* Fe5Ir (Cmmm), (100) surface, 4.0 Å film: HISS (remark: doubtful: it includes the strain energy of another functional's geometry) surface energy 2.1 J/m²
* Sr5Ca2 (C2/c), (001) surface, 15.9 Å film: WC N(E) within ~0.2 eV of E_F 1.270 states/eV per atom
* In4GaAl2As7 (Cm), Ge atom occupying an As lattice site (site 3 of 7), 1 out of 21: DFT-r2SCAN substitutional energy 1.7 eV
* Hf2SnGeO8 (Pmmm), Cl substituting for O (next to 1 Hf and 2 Sn), 1 in 24: DFT-r2SCAN calculated largest E_g near the Fermi energy 2.255 eV, calculated HOMO-LUMO gap 0.000 eV
* (10-10)-oriented CoGa2Al6 surface (P-62m), 11.8 Å thick: r2SCAN+rVV10 surface energy 1.1 J/m²
* (100)-oriented V2TiMoO8 surface (Cmm2), 9.7 Å thick: DFT-HSE06 largest atomic spin magnetic moment 1.547 Bohr magnetons
* Hf3MnN (Cmcm), neutral Mn vacancy, 30-atom cell, μ_i = μ_i(pure element): optPBE-vdW (remark: doubtful: it includes the strain energy of another functional's geometry) defect formation enthalpy ΔH_f 1.3 eV
* LuCuZnAs2 (P3m1): SevenNet-0 (machine-learned potential) formation enthalpy -0.6 eV atom⁻¹
* LaPtAs (I41md): DFT-PBEsol N(E) within ~0.2 eV of E_F 0.501 states/eV per atom, G_Hill 41.11 GPa, Young's modulus (Voigt–Reuss–Hill average) 110.5 GPa, C11 164.2 GPa, C12 85.84 GPa, C13 89.09 GPa
* Pt7ZnCu (P312): DFT-HSE06 formation enthalpy -0.3 eV atom⁻¹
* ε-indium sulfide, Ag atom occupying an In lattice site, 1 out of 16: DFT-PBEsol substitutional energy 2.7 eV
* (110)-oriented IrCo2Ga surface (F-43m), 4.1 Å thick: DFT-PBEsol (remark: doubtful) electron spin polarization in an energy window around E_F -60.37 %